Calculated properties

At the DD-PBE0 on HSE06 geometries level, Y in an interstitial position (Y_i) in elemental silicon (charge +1, spin 1, about C3v symmetry, nucleus: Si with 4 Si at 2.34 to 2.54 Å and 1 Y at 2.82 Å, 2.82 Å from the atom with the most spin, mean of 3 alike) (remark: the ground state is unsure) shows a N↑ − N↓ in the atom's Voronoi cell of 0.075 electrons.